Simulation summary

| crystal | system | functional | shortest Rh–Te bond length, q = +1 [Å] | distance of the Rh atom from the lattice site, charge +1 [Å] | shortest Rh–Te bond length, q = 0 [Å] | distance of the Rh atom from the lattice site, charge 0 [Å] | shortest Rh–Te bond length, q = -1 [Å] | distance of the Rh atom from the lattice site, charge -1 [Å] |
|---|---|---|---|---|---|---|---|---|
| α-MoTe2 | Rh substituting for Mo | HSE06 hybrid DFT | 2.58 | 0.33 | 2.59 | 0.33 | 2.61 | 0.31 |